DFT results

hybrid DFT (HSE06) run on AlN, nearest-neighbor Sc_Al–V_Al pair, charge -2, spin 1/2, about C1 symmetry, nucleus: Al with 4 N at 1.87 to 1.90 Å, 1.87 Å from the atom with the most spin, the lower in isotropic coupling's size of 2 such finished: ²⁷Al quadrupolar coupling constant = 4.00 MHz, asymmetry parameter η = 0.74, integrated spin magnetization in the atom's Voronoi volume = 0.000 electrons, integrated s spin density inside the atomic PAW sphere = -0.003 electrons, integrated p spin density inside the atomic PAW sphere = -0.005 electrons, d-projected spin magnetization within the atom's PAW sphere = 0.004 electrons
DD-PBE0 on HSE06 geometries run on α-Al2O3, nearest-neighbor N_O–Zr_Al pair, charge -1, spin 1/2, about C1 symmetry, nucleus: Al with 6 O at 1.84 to 2.00 Å, 3.47 Å from the atom with the most spin finished: ²⁷Al quadrupolar coupling constant = -6.90 MHz, integrated spin magnetization in the atom's Voronoi volume = 0.005 electrons